* interstitial H near the interface of amorphous Al2O3 on amorphous SiO2, 4.9 Å into the amorphous Al2O3 from interface 2, bonded to 1 O at charge +1, bonded to 2 Al at charge -1: TASK (remark: one site in one model; includes a wider rearrangement of the stack; not converged with the cell's size; the same calculation in HSE06 missed its lab check) transition level above valence band of amorphous Al2O3 (+1/-1) 2.80 eV